Simulation summary

O vacancy–F complex near the amorphous Al2O3/bixbyite In2O3(001) interface, in bixbyite In2O3, 0.0 Å from interface 1 / HSE06 (remark: one site in one model; not checked against measurements) / binding energy (positive if bound) relative to interstitial F 7.2 Å into the bixbyite In2O3 (Fermi level at the VBM of bixbyite In2O3): 1.46 eV / binding energy (positive if bound) relative to interstitial F 7.2 Å into the bixbyite In2O3 (Fermi level at mid-gap of bixbyite In2O3): 4.06 eV / binding energy (positive if bound) relative to interstitial F 7.2 Å into the bixbyite In2O3 (Fermi level at the CBM of bixbyite In2O3): 3.72 eV